Within r2SCAN, CaAl$_{2}$S$_{4}$ (calcium thioaluminate) (space group Pnma, no. 62) is found to have an electrons per atom (filled shells, Al 3p) of 1.6, an electrons per atom (filled shells, S 3p) of 4.9 and a band centre from the valence band top (filled shells, S 3p) of -1.99 eV.
K2TlAl3F12 (space group R-3m) was studied in r2SCAN, where its electrons per atom (filled shells, K 3p) equals 6.0, its band centre from the valence band top (filled shells, K 3p) equals -11.69 eV, its electrons per atom (filled shells, Tl 6s) equals 1.8, its band centre from the valence band top (filled shells, Tl 6s) equals -1.51 eV, its electrons per atom (filled shells, Tl 6p) equals 0.4 and its band centre from the valence band top (filled shells, Tl 6p) equals -3.66 eV.
CuV2Se4 (space group Fd-3m) was studied in r2SCAN, where its electrons per atom (filled shells, Cu 3d) equals 9.6, its band centre from the Fermi level (filled shells, Cu 3d) equals -2.36 eV, its electrons per atom (filled shells, V 3d) equals 3.7, its band centre from the Fermi level (filled shells, V 3d) equals -1.74 eV, its electrons per atom (filled shells, Se 4p) equals 4.6 and its band centre from the Fermi level (filled shells, Se 4p) equals -3.19 eV.
RbTe$_{2}$F$_{9}$ (space group P$\bar{1}$, no. 2) was studied in r2SCAN+rVV10, where its electrons per atom (filled shells, Rb 4p) equals 6.0, its band centre from the valence band top (filled shells, Rb 4p) equals -7.34 eV, its electrons per atom (filled shells, Te 5s) equals 1.6, its band centre from the valence band top (filled shells, Te 5s) equals -7.45 eV, its electrons per atom (filled shells, Te 5p) equals 1.5 and its band centre from the valence band top (filled shells, Te 5p) equals -4.51 eV.
Within r2SCAN, ZnPt$_{2}$AuO$_{6}$ (space group Cmmm, no. 65) is found to have an electrons per atom (filled shells, Zn 3d) of 10, a band centre from the Fermi level (filled shells, Zn 3d) of -6.60 eV, an electrons per atom (filled shells, Pt 5d) of 7.8, a band centre from the Fermi level (filled shells, Pt 5d) of -4.76 eV, an electrons per atom (filled shells, Au 5d) of 8.8 and a band centre from the Fermi level (filled shells, Au 5d) of -5.94 eV.
Na$_{2}$Sc$_{3}$Cl$_{8}$ (space group Cm, no. 8) was studied in r2SCAN, where its electrons per atom (filled shells, Sc 3d) equals 1.6, its band centre from the valence band top (filled shells, Sc 3d) equals -2.85 eV, its electrons per atom (filled shells, Cl 3p) equals 5.5 and its band centre from the valence band top (filled shells, Cl 3p) equals -5.64 eV.
Within r2SCAN, Nb$_{4}$Rh$_{3}$Ir (space group Pmmm, no. 47) is found to have an electrons per atom (filled shells, Nb 4d) of 4.1, a band centre from the Fermi level (filled shells, Nb 4d) of -2.53 eV, an electrons per atom (filled shells, Rh 4d) of 8.2, a band centre from the Fermi level (filled shells, Rh 4d) of -2.96 eV, an electrons per atom (filled shells, Ir 5d) of 7.9 and a band centre from the Fermi level (filled shells, Ir 5d) of -3.31 eV.
Hf$_{4}$RhCu$_{3}$ (space group Pmmm, no. 47) was studied in r2SCAN, where its electrons per atom (filled shells, Hf 5d) equals 3.1, its band centre from the Fermi level (filled shells, Hf 5d) equals -2.45 eV, its electrons per atom (filled shells, Rh 4d) equals 8.3, its band centre from the Fermi level (filled shells, Rh 4d) equals -3.41 eV, its electrons per atom (filled shells, Cu 3d) equals 9.6 and its band centre from the Fermi level (filled shells, Cu 3d) equals -3.51 eV.
Within r2SCAN, Nb$_{2}$RuIr (space group P4/mmm, no. 123) is found to have an electrons per atom (filled shells, Nb 4d) of 4.1, a band centre from the Fermi level (filled shells, Nb 4d) of -2.77 eV, an electrons per atom (filled shells, Ru 4d) of 7.3, a band centre from the Fermi level (filled shells, Ru 4d) of -2.62 eV, an electrons per atom (filled shells, Ir 5d) of 7.9 and a band centre from the Fermi level (filled shells, Ir 5d) of -3.37 eV.
Within r2SCAN+rVV10, C$_{3}$H$_{9}$Br$_{2}$N (space group P2$_{1}$/c, no. 14) is found to have an electrons per atom (filled shells, Br 4p) of 5.4 and a band centre from the valence band top (filled shells, Br 4p) of -0.83 eV.
Within r2SCAN, La2Rh4ZnSn3 (space group P-4m2) is found to have an electrons per atom (filled shells, Zn 3d) of 10, a band centre from the Fermi level (filled shells, Zn 3d) of -7.21 eV, an electrons per atom (filled shells, Sn 5s) of 1.3, a band centre from the Fermi level (filled shells, Sn 5s) of -8.00 eV, an electrons per atom (filled shells, Sn 5p) of 2.7 and a band centre from the Fermi level (filled shells, Sn 5p) of -3.06 eV.
Sr$_{4}$HfO$_{6}$ (space group R$\bar{3}$c, no. 167) was studied in r2SCAN, where its electrons per atom (filled shells, Hf 5d) equals 1.8, its band centre from the valence band top (filled shells, Hf 5d) equals -2.31 eV, its electrons per atom (filled shells, O 2p) equals 5.2 and its band centre from the valence band top (filled shells, O 2p) equals -1.27 eV.
Within r2SCAN+rVV10, YAlC (space group Cmcm, no. 63) is found to have an electrons per atom (filled shells, Y 4d) of 2.0, an electrons per atom (filled shells, Al 3p) of 1.9, an electrons per atom (filled shells, C 2p) of 3.5 and a band centre from the Fermi level (filled shells, C 2p) of -2.97 eV.
Within r2SCAN, CoRhPt (space group I4mm, no. 107) is found to have an electrons per atom (filled shells, Co 3d) of 7.6, a band centre from the Fermi level (filled shells, Co 3d) of -3.09 eV, an electrons per atom (filled shells, Rh 4d) of 8.3, a band centre from the Fermi level (filled shells, Rh 4d) of -2.83 eV, an electrons per atom (filled shells, Pt 5d) of 9.0 and a band centre from the Fermi level (filled shells, Pt 5d) of -3.66 eV.
CaMgGe2O6 (space group C2/c) was studied in r2SCAN, where its electrons per atom (filled shells, Ge 4s) equals 0.5, its band centre from the valence band top (filled shells, Ge 4s) equals -7.06 eV, its electrons per atom (filled shells, Ge 4p) equals 1.0, its band centre from the valence band top (filled shells, Ge 4p) equals -3.95 eV, its electrons per atom (filled shells, O 2p) equals 5.2 and its band centre from the valence band top (filled shells, O 2p) equals -2.19 eV.
Within r2SCAN+rVV10, C$_{14}$H$_{17}$NO$_{2}$ (space group P2$_{1}$, no. 4) is found to have an electrons per atom (filled shells, N 2p) of 3.5 and a band centre from the valence band top (filled shells, N 2p) of -4.79 eV.
GaCr$_{3}$S$_{5}$ (space group P1, no. 1) was studied in r2SCAN, where its electrons per atom (filled shells, Ga 4s) equals 1.8, its band centre from the valence band top (filled shells, Ga 4s) equals -3.89 eV, its electrons per atom (filled shells, Ga 4p) equals 1.1, its electrons per atom (filled shells, Cr 3d) equals 4.7, its band centre from the valence band top (filled shells, Cr 3d) equals -2.46 eV and its electrons per atom (filled shells, S 3p) equals 4.6.
Within r2SCAN, ZnSc$_{5}$Se$_{4}$ (space group I4/m, no. 87) is found to have an electrons per atom (filled shells, Zn 3d) of 9.9, a band centre from the Fermi level (filled shells, Zn 3d) of -7.23 eV, an electrons per atom (filled shells, Sc 3d) of 2.0, a band centre from the Fermi level (filled shells, Sc 3d) of -2.61 eV, an electrons per atom (filled shells, Se 4p) of 4.8 and a band centre from the Fermi level (filled shells, Se 4p) of -4.90 eV.
V$_{5}$Ga$_{2}$C$_{3}$ (space group R$\bar{3}$m, no. 166) was studied in r2SCAN, where its electrons per atom (filled shells, C 2p) equals 3.3 and its band centre from the Fermi level (filled shells, C 2p) equals -4.77 eV.
BaSr2Eu2Cl10 (space group I4/mmm) was studied in r2SCAN+rVV10, where its electrons per atom (filled shells, Cl 3p) equals 5.6 and its band centre from the valence band top (filled shells, Cl 3p) equals -5.33 eV.
Within r2SCAN+U, Sr$_{2}$CeUO$_{6}$ (space group P2$_{1}$/c, no. 14) is found to have an electrons per atom (filled shells, Ce 5d) of 1.2, a band centre from the valence band top (filled shells, Ce 5d) of -4.96 eV, an electrons per atom (filled shells, Ce 4f) of 1.2, a band centre from the valence band top (filled shells, Ce 4f) of -0.43 eV, an electrons per atom (filled shells, U 6d) of 1.7 and a band centre from the valence band top (filled shells, U 6d) of -5.42 eV.
Within r2SCAN, CaRuRhP$_{2}$ (space group I$\bar{4}$m2, no. 119) is found to have an electrons per atom (filled shells, Ru 4d) of 7.5, a band centre from the Fermi level (filled shells, Ru 4d) of -3.26 eV, an electrons per atom (filled shells, Rh 4d) of 8.4, a band centre from the Fermi level (filled shells, Rh 4d) of -3.83 eV, an electrons per atom (filled shells, P 3p) of 3.6 and a band centre from the Fermi level (filled shells, P 3p) of -5.34 eV.
ZnSe$_{2}$O$_{5}$ (zinc diselenite) (space group Pbcn, no. 60) was studied in r2SCAN, where its electrons per atom (filled shells, Zn 3d) equals 9.9, its band centre from the valence band top (filled shells, Zn 3d) equals -4.44 eV, its electrons per atom (filled shells, Se 4p) equals 2.0, its band centre from the valence band top (filled shells, Se 4p) equals -5.10 eV, its electrons per atom (filled shells, O 2p) equals 4.8 and its band centre from the valence band top (filled shells, O 2p) equals -3.10 eV.
Within r2SCAN+rVV10, C12H8Ag2N4 (space group C2/c) is found to have an electrons per atom (filled shells, Ag 4d) of 9.7, a band centre from the valence band top (filled shells, Ag 4d) of -3.05 eV, an electrons per atom (filled shells, C 2p) of 2.7, a band centre from the valence band top (filled shells, C 2p) of -5.55 eV, an electrons per atom (filled shells, N 2p) of 3.7 and a band centre from the valence band top (filled shells, N 2p) of -5.08 eV.
Ca$_{3}$LaAl$_{8}$ (space group R3m, no. 160) was studied in r2SCAN, where its electrons per atom (filled shells, La 5d) equals 2.6, its band centre from the Fermi level (filled shells, La 5d) equals -2.04 eV, its electrons per atom (filled shells, La 4f) equals 0.2, its band centre from the Fermi level (filled shells, La 4f) equals -1.28 eV, its electrons per atom (filled shells, Al 3p) equals 2.4 and its band centre from the Fermi level (filled shells, Al 3p) equals -2.81 eV.
Within r2SCAN, AgCoIO6 (space group C2) is found to have an electrons per atom (filled shells, O 2p) of 4.9 and a band centre from the valence band top (filled shells, O 2p) of -3.74 eV.
Within r2SCAN, K$_{4}$MgU$_{3}$N$_{8}$ (space group R$\bar{3}$m, no. 166) is found to have an electrons per atom (filled shells, K 3p) of 6.0, a band centre from the valence band top (filled shells, K 3p) of -13.96 eV, an electrons per atom (filled shells, U 6d) of 2.1, a band centre from the valence band top (filled shells, U 6d) of -2.64 eV, an electrons per atom (filled shells, U 5f) of 2.6 and a band centre from the valence band top (filled shells, U 5f) of -1.24 eV.
TiV$_{2}$W$_{2}$ (space group P2$_{1}$/m, no. 11) was studied in r2SCAN, where its electrons per atom (filled shells, Ti 3d) equals 2.9, its band centre from the Fermi level (filled shells, Ti 3d) equals -1.57 eV, its electrons per atom (filled shells, V 3d) equals 3.9, its band centre from the Fermi level (filled shells, V 3d) equals -1.41 eV, its electrons per atom (filled shells, W 5d) equals 5.1 and its band centre from the Fermi level (filled shells, W 5d) equals -2.21 eV.
Within r2SCAN, BaSrGe3 (space group Cmmm) is found to have an electrons per atom (filled shells, Ba 5p) of 6.0, a band centre from the Fermi level (filled shells, Ba 5p) of -13.26 eV, an electrons per atom (filled shells, Ge 4s) of 1.6, a band centre from the Fermi level (filled shells, Ge 4s) of -7.63 eV, an electrons per atom (filled shells, Ge 4p) of 3.3 and a band centre from the Fermi level (filled shells, Ge 4p) of -1.72 eV.
Within r2SCAN, Y3Ga5S12 (space group Ia-3d) is found to have an electrons per atom (filled shells, Y 4d) of 1.6, an electrons per atom (filled shells, Ga 4s) of 0.9, a band centre from the valence band top (filled shells, Ga 4s) of -7.37 eV, an electrons per atom (filled shells, Ga 4p) of 1.7, an electrons per atom (filled shells, S 3p) of 4.7 and a band centre from the valence band top (filled shells, S 3p) of -2.09 eV.
Within r2SCAN, K$_{3}$Cd$_{2}$SbO$_{6}$ (space group C2/m, no. 12) is found to have an electrons per atom (filled shells, K 3p) of 5.9, a band centre from the valence band top (filled shells, K 3p) of -12.53 eV, an electrons per atom (filled shells, Cd 4d) of 10, a band centre from the valence band top (filled shells, Cd 4d) of -6.39 eV, an electrons per atom (filled shells, Sb 5s) of 0.7 and a band centre from the valence band top (filled shells, Sb 5s) of -7.31 eV.
Ti$_{6}$MoBi$_{2}$ (space group P$\bar{6}$2m, no. 189) was studied in r2SCAN, where its electrons per atom (filled shells, Bi 6p) equals 3.8 and its band centre from the Fermi level (filled shells, Bi 6p) equals -3.76 eV.